First-principles data

[SCAN] lead tin telluride (PbSn2Te3) (Immm, orthorhombic), (010)-oriented surface, 12.7 Å slab: calculated band gap Eg = 0.65 eV
[r2SCAN+rVV10] Sc2S2Te (Cm, monoclinic): cell parameter a = 6.607 Å, unit-cell parameter b = 3.816 Å, c-axis length = 9.627 Å, density ρ = 3.958 g/cm³, average distance from each atom to its closest neighbor = 2.645 Å, average distance from S to its 3 nearest neighbors = 2.609 Å
[HSE06 hybrid DFT] Ba2PtCuZn6 intermetallic (R-3m, rhombohedral), (11-20)-oriented surface, 9.9 Å slab: N(E) within ~0.2 eV of EF = 0.397 states/eV per atom
[r2SCAN meta-GGA] calcium mercury bromide (CaHgBr2) (R-3m, rhombohedral), (11-20)-oriented surface, 10.4 Å slab: γ_surf = 0.25 J/m²
[DFT (PBEsol)] MgSc2Au4In (R-3m), (11-20) surface, 9.4 Å film: γ_surf = 1.17 J/m²
[HISS] Ba2Sr2Ge2AsSe7 (P1, triclinic), two dopants in close proximity: calculated largest gap near EF = 2.229 eV, calculated HOMO-LUMO energy gap ΔEHL = 2.229 eV
[HSE06 hybrid DFT] potassium lutetium tungsten oxide (KLuW2O8) (C2/c, monoclinic), neutral Lu_i, 48-atom supercell, referenced to the pure elements (remark: doubtful: it includes the strain energy of another functional's geometry): formation energy = 1.70 eV
[DFT (PBEsol)] Au3InSbBi (100) surface (P21/m, monoclinic), 14.8 Å slab: work function φ = 4.22 eV
[HSE06 hybrid DFT] MoRhCo2 (P3m1), (11-20) surface, 4.0 Å film: work function φ = 4.26 eV
[r2SCAN meta-GGA] Pb3Sn2SeTe4 (100) surface (Imm2, orthorhombic), 8.9 Å slab: conduction band minimum below the vacuum level = 3.82 eV
[SevenNet-l3i5 (machine-learned potential)] ruthenium aluminum boride (Ru4Al3B2) (P4/mmm, tetragonal), neutral V_Al (next to 2 Al, 4 B and 8 Ru), 36-atom supercell, referenced to the pure elements: formation energy = 2.24 eV
[SevenNet-0 (machine-learned potential)] Pd4Cu5 intermetallic (Immm, orthorhombic), neutral V_Cu (next to 8 Cu and 4 Pd), Cu-rich limit, 27-atom supercell: formation energy = 0.85 eV
[DFT (PBEsol)] magnesium scandium oxide (MgSc3O) (Pm-3m, cubic), neutral V_O, 40-atom supercell, referenced to the pure elements: formation energy = 6.90 eV
[r2SCAN+SOC] FrHPo (Amm2, orthorhombic), S_Po, substitution level 1/12: substitution energy = 0.20 eV
[TM] Zr4FeCu3 (P4/mmm): N(E) within ~0.4 eV of EF = 0.998 states/eV per atom, spin polarisation near the Fermi level = -0.99 %, maximum site-projected spin moment = 1.225 μ_B
[PET-MAD-S 1.6 (machine-learned potential)] calcium copper phosphide (Ca2Cu6P5) (I4/mmm, tetragonal), neutral V_P (site 1 of 3), 26-atom supercell, referenced to the pure elements: formation energy = 1.56 eV
[HSE12+SOC] Li2TlAsS4 (100) surface (I-42m, tetragonal), 6.6 Å slab: calculated band gap Eg = 3.29 eV
[DFT (PBEsol)] Ti2TaAl9 (P-1), Cd substituting for Al (site 3 of 4), 1 in 18: N(E) within ~0.4 eV of EF = 0.406 states/eV per atom
[HSE12s] Sn4Ge2STe5 (P3m1, trigonal), neutral V_Sn (site 2 of 4), 36-atom supercell: calculated largest gap near EF = 0.526 eV, calculated HOMO-LUMO energy gap ΔEHL = 0.000 eV
[MS-PBEl] Ta2MnOs intermetallic (P4/mmm, tetragonal): net magnetic moment μ = 0.00 μ_B/atom
[HSEsol] Cu2CdGeSSe3 (010) surface (Cm, monoclinic), 8.0 Å slab: ionization potential = 6.15 eV
[r2SCAN meta-GGA] Cu2Sb2S5, Cd_Sb in a sheet, substitution level 1/8 (remark: doubtful: the cells may differ in a second way, such as a distortion that only some of them made, so their differences needn't come from the stated change): N(E) within ~0.4 eV of EF = 0.512 states/eV per atom
[r2SCAN meta-GGA] monoclinic AlNbO4, Zr_Al, substitution level 1/6: total magnetization of the cell = 1 μ_B
[HSE06 hybrid DFT] tantalum chromium gallium carbide (TaCrGaC) (P-6m2, hexagonal), neutral V_Cr, 32-atom supercell: N(E) within ~0.4 eV of EF = 0.268 states/eV per atom, spin polarisation near the Fermi level = 29.52 %, total magnetization of the cell = 13.38 μ_B, maximum site-projected spin moment = 2.339 μ_B